Computed values

With GGA-PBEsol, we obtain for MoPtCo$_{6}$ [P4/mmm] a ΔE$_{f}$ of 0.00 eV per atom.

Calculations on Sc$_{2}$Pb$_{3}$Ge [Pm] with GGA-PBEsol (remark: doubtful: it relaxed to a cell whose proportions differ from the given one's by over 8%) yield a ΔE$_{f}$ of -0.32 eV per atom.